First-principles data

compound, symmetry, system, theory, remark, result
"Si(GeH₃)(OH)₂-GeH₃ + HO₂⁻ reaction in aqueous solution (Si–Ge bond oxidation, SiGe cluster model)", -, "4 further explicit waters, etchant at 1 mol/L, multistep oxidation", ωB97M-V/SMD//B3LYP-D4, this method missed its lab check; ωB97M-V's barriers for Ge and SiGe are far above those from measured etch rates, ΔG‡ component at 25 °C from the electronic energy in vacuum 34.4 kJ/mol; continuum solvation contribution to the Gibbs energy of activation at 25 °C -0.7 kJ/mol; zero-point component ΔE_ZPE of the Gibbs activation energy at 25 °C -3.5 kJ/mol; thermal enthalpy contribution to the Gibbs free energy of activation at 25 °C -2.5 kJ/mol; entropic contribution (−TΔS‡) to the Gibbs free energy of activation at 25 °C 7.4 kJ/mol
monoclinic HfO2, P21/c, "Sr on Hf's site next to Zr on Hf's site, charge -1, spin 1/2, about C1 symmetry, nucleus: Zr with 7 O at 1.94 to 2.29 Å, part of the defect, 3.84 Å from the atom with the most spin", DD-PBE0 on HSE06 geometries, the isotropic part lacks core polarization, ⁹¹Zr dipolar hyperfine term T (A∥ = a_iso + 2T) -0.09 MHz